According to PBEsol, In₃AlPNSb₂ in Pmm2, No. 25 (1/1 superlattice) has an E_form of 0.00 eV per atom.
At the PBEsol level, LaLuY2O6 in P3m1 (2 + 2 superlattice) (remark: doubtful: it includes the strain energy of another functional's geometry) shows an E_form of -3.64 eV per atom.
According to AM05, ThAg₂ in P6/mmm, No. 191 has an E_form of -0.18 eV per atom.
According to MACE-MPA-0 (machine-learned potential), CoNiGeSi in P21/m (1 + 1 superlattice) has an E_form of -0.39 eV per atom.
At the MACE-MPA-0 (machine-learned potential) level, Pb3CdTe2Se2 in P21/m (2 + 2 superlattice) shows an E_form of -0.46 eV per atom.
According to PET-MAD-S 1.6 (machine-learned potential), InGaB₂P₂Sb₂ in P3m1, No. 156 (2/2 superlattice) has an E_form of -0.03 eV per atom.
At the PBEsol level, Y₃GaC in Pm3̄m, No. 221 shows an E_form of -0.52 eV per atom.
According to PET-OMAD-S+D3(BJ) (machine-learned potential), an atomically thin sheet of MoSSe has an E_form of -0.73 eV per atom.
According to PBE+D3(BJ), AgIn in C2/m, No. 12 has an E_form of 0.02 eV per atom.
At the LDA+SOC level, an atomically thin sheet of MoTe₂ (remark: doubtful: it includes the strain energy of another functional's geometry) shows an E_form of -0.21 eV per atom.
According to r2SCAN, Hf₂SnSiO₈ in P1̄, No. 2 (1/1 superlattice) (remark: doubtful: it includes the strain energy of another functional's geometry) has an E_form of -3.03 eV per atom.
At the PBE level, YGaSc₄N₆ in P2/c, No. 13 (2/2 superlattice) shows an E_form of -1.51 eV per atom.
According to r²SCAN+D4, an atomically thin sheet of BiSbTe₃ (remark: doubtful: it includes the strain energy of another functional's geometry) has an E_form of -0.14 eV per atom.
According to PBEsol, FeRuCo3Ni3 in P-4m2 (1 + 1 superlattice) (remark: doubtful: it includes the strain energy of another functional's geometry) has an E_form of 0.08 eV per atom.
According to PBEsol, AuCuPd in P2/m (1 + 1 superlattice) has an E_form of -0.06 eV per atom.
At the PET-OMat-S (machine-learned potential) level, ZrTiCr₂N₄ in P4/mmm, No. 123 (2/2 superlattice) shows an E_form of -1.06 eV per atom.